Calculated properties

CaCdPt in Pnma by r2SCAN meta-GGA → net spin moment 0.00 μ_B/atom
Ba5Bi2O2 in Pnma by r2SCAN meta-GGA → net spin moment 0.00 μ_B/atom
CaF4Pd in I4/mcm by r²SCAN+rVV10 → net spin moment 0.00 μ_B/atom
Y5Mg24 in I-43m by r2SCAN meta-GGA (remark: the magnetic order is undecided) → net spin moment 0.02 μ_B/atom
BGd in Cmcm by r²SCAN+rVV10 → net spin moment 0.00 μ_B/atom
AuBa8N8O16Ta7 in P4mm by r2SCAN meta-GGA → net spin moment 0.00 μ_B/atom
Ag2INO3 in P2_12_12_1 by r2SCAN meta-GGA → net spin moment 0.00 μ_B/atom
CdHg2S4Zn in I-42m by r2SCAN meta-GGA → net spin moment 0.00 μ_B/atom